the Y3GeTe2(100) surface (Immm) (slab thickness = 4.2 Å) was studied in HSE, where its work function equals 3.15 eV.
the Sr3YZn4(110) surface (P4/mmm) (slab thickness = 13.2 Å) was studied in r²SCAN+D3(BJ)-ATM, where its work function equals 2.96 eV.
the SrCuGaN(100) surface (P4/nmm) (slab thickness = 15.0 Å) was studied in GGA-PBEsol, where its work function equals 2.85 eV.
the Zr2FeSi2(100) surface (P4/mbm) (slab thickness = 6.1 Å) was studied in GGA-PBEsol, where its work function equals 3.69 eV.
The (10-10) surface of FeCo5 (P-62m) (3.7 Å film) was studied in GGA-PBEsol, where its work function equals 4.46 eV.
Within r²SCAN, the (10-10) surface of Nb2ZnAl3 (P63/mmc) (13.3 Å film) is found to have a work function of 4.21 eV.
Within GGA-PBEsol, the Sc4WRu5(101) surface (P4/mmm) (slab thickness = 12.3 Å) is found to have a work function of 3.55 eV.
Within HSE, the CuAl5(110) surface (Pmmm) (slab thickness = 4.5 Å) (remark: doubtful) is found to have a work function of 4.31 eV.